HfO2 (polar orthorhombic, No. 29) doped with Sc on 3.12% of cation sites and H on 1.56% of anion sites, fully relaxed, single Hf31ScO63H SQS
functional: r2SCAN+rVV10
average polar anion displacement relative to the fluorite structure: 0.283 Å

polar orthorhombic (Pca21) Hf0.5Zr0.5O2, (101) thin film under +1% biaxial strain, one quasirandom Hf16Zr16O64 supercell
functional: r2SCAN+rVV10
average polar anion displacement relative to the fluorite structure: 0.278 Å
average in-plane normal stress, (σ_1 + σ_2)/2, tension positive: 3.6 GPa